formula, space group, method, cell volume per atom [Å^3/atom]
triclinic Li3Co2(PO4)(P2O7), P1, r2SCAN+U, 11
monoclinic NaWF6, C2/m, r2SCAN+U, 17